W [Im-3m], free-standing 1.01 nm diameter [100] nanowire, 16 atoms per repeat | PBEsol on rescaled r²SCAN geometries | DOS at EF: 0.973 states/(eV atom)
dissociative ionization of gas-phase SiHFI by electron impact to give SiHF⁺ + I + 2e⁻ | ωB97M-V//ωB97X-D3(BJ) (remark: not checked against measurements) | 0 K thermochemical threshold energy: 11.14 eV
amorphous 3:1:2 indium-gallium-zinc oxide, O atom (bonded to 2 Ga and 1 Zn at 1.82 to 1.94 Å), quenched, defect-free, sample ID 1 | r²SCAN (remark: such values missed their lab check; a learned potential made the glass) | ¹⁷O quadrupolar coupling constant C_Q: 5.90 MHz | EFG asymmetry parameter η: 0.55
F₂ adsorbate on a distorted, bare cubic TaN(100) slab, coverage 0.65 per nm², reacted: split into 2 × F (on Ta), 1 F-F bond opened | RPBE (remark: the same calculation in r2SCAN+rVV10 missed its lab check; the thin slab distorts; the surface is metastable, as it has a lower form) | ΔE_ads, reactive, from the gas phase (exothermic < 0): -8.93 eV
gas-phase reaction GeMe3(OtBu) → GeMe3(OH) + Me2C=CH2 | transition-state theory on ωB97M-V//PBE0-D3(BJ) (remark: not checked against measurements) | base-10 logarithm of the high-pressure limiting rate constant (in s⁻¹) at 200 °C: -13.5 | base-10 logarithm of the high-pressure limiting rate constant (in s⁻¹) at 300 °C: -8.7 | base-10 logarithm of the high-pressure limiting rate constant (in s⁻¹) at 400 °C: -5.3
InGaZnO₄ (amorphous, quench rate = 270 K/ps), O atom (neighbours Ga at 1.82 Å (which has 3 O), Zn at 2.07 Å (4 O), Zn at 2.12 Å (5 O), In at 2.38 Å (6 O); 2.65 Å from the defect) at an O vacancy (charge +1; the missing O was bonded to 2 Ga and 1 Zn; nearest metals Ga at 1.8 Å, Ga at 2.0 Å, Zn at 2.5 Å, Zn at 3.1 Å and In at 3.3 Å) | HSE06 on r²SCAN geometries (remark: not checked against measurements; a learned potential made the glass; this form is never the stable one in HSE06) | contact hyperfine parameter for O-17: -34.9 MHz | ¹⁷O hyperfine principal value (smallest in magnitude): -19.0 MHz | intermediate-magnitude principal value of the ¹⁷O hyperfine tensor: -19.4 MHz | ¹⁷O HFC tensor principal value of greatest magnitude: -66.1 MHz
orthorhombic nickel monosilicide [Pnma], suspended (001)-oriented film, 1.67 nm in thickness,, 24-atomic-layer slab, both surfaces Si-terminated, unrelaxed spacing of 0.59 Å to the subsurface Ni layer, T = 300 K, transport along [010] | r²SCAN (remark: not checked against measurements; a slightly lower magnetic state may exist) | Sharvin conductance per unit width: 11.3 G₀/nm | area-normalized ballistic conductance: 0.524 ×10¹⁵ S/m² | conductance per unit cross section relative to bulk in the ballistic limit: 0.925 | bulk-normalized conductivity (CRTA, same τ as bulk): 0.773
CH4 adsorbed on Si0.5Ge0.5(100)-(2×1), with one H on each dimer atom, coverage 0.82 per nm², intact | r²SCAN+rVV10 (remark: one random arrangement of the alloy) | shortest non-bonded adsorbate H to surface Ge distance: 3.33 Å | largest-magnitude change in C-H bond length on adsorption (signed): 0.002 Å
amorphous 1:1:4 indium-gallium-zinc oxide, O atom (neighbours Zn at 1.93 Å (which has 4 O), Zn at 1.95 Å (4 O), Zn at 2.02 Å (4 O), Zn at 2.07 Å (4 O)), defect-free melt-quenched model 2, after rearrangement to a lower-energy configuration, 1 eV broadening, energies calibrated against the measured peak of ZnO | r²SCAN with half a core hole (remark: such values missed their lab check; a learned potential made the glass) | O K-edge onset energy (σ = 0.25 Mb): 532.28 eV | center of gravity of the O K-edge absorption from 528 to 548 eV: 538.94 eV | energy of the 1st of 3 peaks in the oxygen K-edge X-ray absorption spectrum: 534.3 eV | O K-edge NEXAFS peak energy (2nd peak out of 3): 536.4 eV | O K-edge XAS peak energy E_peak (3rd of 3): 541.7 eV
gaseous BCl3(OMe2), name: trichloro(dimethyl ether)boron | B2GP-PLYP-D3(BJ)//ωB97X-D3(BJ) (remark: not checked against measurements) | first vertical ionization energy: 10.35 eV | adiabatic ionization potential: 9.80 eV | adiabatic EA (anion relaxes to weakly associated fragments): 1.77 eV
CsCl-type RuAl(110) with an ordered adlayer of one H atom per primitive surface cell, 1×1 surface unit cell | r²SCAN (remark: not checked against measurements; the layer's order was imposed; the layer has no moiré or disorder to scatter from) | electron interband reflection coefficient: 0.29
unsupported 8-cation-layer (011) slab cleaved from ferroelectric o-Hf₀.₅Zr₀.₅O₂ (Pca21), polar axis c, Hf and Zr in alternate planes, with 2 × (F⁻ added on the positive face and O replaced by F on the negative face) per 37 Å² cell, faces named by its polarization as cut | r²SCAN on r²SCAN+rVV10 geometries (remark: not checked against measurements; the film left that phase as it relaxed, and what it became depends on the search; rough, as the bare film leaves this phase) | reaction energy per pair of surface charges added to the bare film, consuming HF and releasing H₂O (negative = favorable): -1.765 eV
rutile TiO2 with 1 Hf for Ti in 8 formula units, (110) film at +2% biaxial strain, space group Cm, the ideal rutile cell's axes a ≤ b | LDA (remark: the same calculation in r2SCAN+rVV10 missed its lab check; functionals disagree on whether it's polar; for one orientation of the dopants; the cell is polar, so this may be a frozen ferroelectric's response; its symmetry isn't settled; r2SCAN+rVV10 missed a lab check of how strain shifts anatase's soft mode; undoped rutile TiO2 comes out much too soft) | soft TO mode frequency for E ∥ a: 18 cm^-1 | soft-mode frequency (E ∥ b): 18 cm^-1 | frequency of the c-polarised soft phonon: 18 cm^-1 | relative contribution of the soft mode to the lattice dielectric constant along a: 0.72 | soft-mode fraction of the ionic dielectric constant along b: 0.72 | relative weight of the soft mode in the phonon part of the permittivity (E ∥ c): 0.92
3C-silicon carbide, boron atom occupying a silicon lattice site paired with an aluminum atom occupying a silicon lattice site, 3C, q = 0, Cs symmetry | RPBE at r²SCAN's lattice | average distance between the defect B atom and 3 neighboring C atoms: 1.665 Å
breaking of the Zr-O bond in a cluster model of ZrO₂, Zr(OH)₃-OZr(OH)₃, on reaction with F⁻ in the aqueous phase, 1 M etchant, 3 more waters treated explicitly, bond from the metal to the incoming group forms first | r²SCAN-D4/SMD//B3LYP-D4 (remark: this method missed its lab check; includes the metal's uptake of water; the metal may hold too few waters; forms with a further bridge, which can be much lower, were left out) | free energy of the pre-reaction complex with respect to the isolated reactants at 25 °C: -35.0 kJ mol⁻¹ | Gibbs free energy change at 25 °C from the separated reactants to transition state 1 (Zr-F bond-forming step): -3.9 kJ mol⁻¹ | G(intermediate) − G(separated reactants) at 25 °C (bond intact, new non-aqua ligand on the metal): -76.9 kJ mol⁻¹ | ΔG of TS2 vs. separated reactants (Zr–O cleavage, 25 °C): -31.8 kJ mol⁻¹ | relative free energy of the product complex (PC) at 25 °C, with the sum of the isolated reactants set to zero: -57.2 kJ mol⁻¹
monoclinic zirconium dioxide [P2₁/c], nitrogen atom occupying an oxygen lattice site paired with a carbon atom occupying an oxygen lattice site, ground-state structure at each charge state q | DD-r²SCAN (remark: the supercell may bias an open shell's anisotropy; not checked against measurements) | lowest eigenvalue of the elastic dipole tensor in charge state +2, with the Fermi level at the VBM (positive for lattice expansion): -0.4 eV | intermediate principal value of the elastic dipole tensor (positive = expansive) for charge state +2, Fermi level at the VBM: 1.8 eV | most positive principal value of the elastic dipole tensor for charge state +2, Fermi level pinned at the VBM (positive for an expansive defect): 7.1 eV